According to PET-OMAD-S (machine-learned potential), K4CdP2 (R-3m) has a bulk modulus K of 16 GPa.

At the HSE06 level, cubic ordered PtAl0.25Ga0.75Ge (P-43m) shows a bulk modulus K of 133 GPa.

At the PBEsol level, rhombohedral RhCuNa2Cl6 (R3) shows a bulk modulus K of 19 GPa.

At the SevenNet-l3i5 (machine-learned potential) level, rhombohedral BeRb4As2 (R-3m) shows a bulk modulus K of 13 GPa.

At the PET-OMAD-S (machine-learned potential) level, tetragonal GaYO2S (P4mm) shows a bulk modulus K of 109 GPa.

According to PET-OMAD-S (machine-learned potential), rhombohedral PbSrNa2Br6 (R3) has a bulk modulus K of 19 GPa.

According to PBEsol, monoclinic InTl3K2I6 (C2) has a bulk modulus K of 16 GPa.

At the PET-OMAD-S (machine-learned potential) level, MgAg3B (P63/mmc) shows a bulk modulus K of 107 GPa.

At the PBEsol level, tetragonal ScCaAs (P4/nmm) shows a bulk modulus K of 58 GPa.

According to PBEsol, cubic AuSr2 (Fm-3m) has a bulk modulus K of 27 GPa.

At the PBEsol level, Na3Sr3AsSb2 (P-62m) shows a bulk modulus K of 33 GPa.

At the r²SCAN level, cubic AuNb3 (Pm-3n) shows a bulk modulus K of 194 GPa.

According to MACE-MPA-0 (machine-learned potential), tetragonal SnCdCuAgTe4 (I-4) has a bulk modulus K of 37 GPa.

At the PBEsol level, Ba2Au3Si (Pmm2) shows a bulk modulus K of 56 GPa.

At the PBEsol level, cubic ThCdF6 (Fm-3m) shows a bulk modulus K of 65 GPa.

According to MACE-MPA-0 (machine-learned potential), tetragonal Y3LaO (P4/mmm) has a bulk modulus K of 60 GPa.

At the PET-OMat-S (machine-learned potential) level, Y3Fe2Mg (P4/mmm) shows a bulk modulus K of 44 GPa.

At the PET-OMAD-S (machine-learned potential) level, TaNb2Os3Rh6 (C2/m) shows a bulk modulus K of 276 GPa.

According to PET-OMat-S (machine-learned potential), tetragonal Co2IrNb (P4/mmm) has a bulk modulus K of 243 GPa.

At the PET-OMAD-S (machine-learned potential) level, orthorhombic ordered Sn0.75Si0.25O2 (Cmmm) shows a bulk modulus K of 207 GPa.

At the PBEsol level, monoclinic GaAgSeTe (Cc) shows a bulk modulus K of 54 GPa.

At the PBEsol level, hexagonal Al3Cu2Ca (P6/mmm) shows a bulk modulus K of 88 GPa.

At the PBEsol level, SrRh2B2N (I4/mmm) shows a bulk modulus K of 191 GPa.

At the MACE-MPA-0 (machine-learned potential) level, hexagonal TaTi2B6 (P6/mmm) shows a bulk modulus K of 276 GPa.